DFT results

compound & symmetry & method & remark & formation energy from the elements [eV/atom] \\
\hline
AsIn$_6$NP$_4$ & R3 & GAM & - & 0.05 \\
In2Al2NSb3 & R3m & r2SCAN meta-GGA & - & 0.01 \\
PbSe$_2$Te$_3$Zn$_4$ & R3m & HSE06 hybrid DFT & - & -0.59 \\
AlAs$_5$Ga$_2$In$_2$ & Cm & r2SCAN meta-GGA & - & -0.45 \\
Al$_4$As$_5$Ga$_2$Sb & R3 & HSE06 hybrid DFT & - & -0.50 \\
AlGeS2 & R-3m & SCAN & doubtful: it includes the strain energy of another functional's geometry & -0.65 \\
ordered CdSe$_{0.6}$Te$_{0.4}$ & C2/m & r2SCAN meta-GGA & - & -0.54 \\
TiSnO4 & I41md & DFT-LDA & - & -2.72 \\
Bi3S3Se2 & I4/mmm & HSE06+D3(BJ) & - & -0.15 \\
Hf$_4$N$_4$TiZr & P2/m & vdW-DF2 & - & -1.39 \\
ordered PbS$_{0.25}$Te$_{0.75}$ & R3m & GAM & doubtful: it includes the strain energy of another functional's geometry & -0.22 \\
K$_2$NbO$_6$Ru & Fm-3m & SevenNet-0 (machine-learned potential) & - & -1.85 \\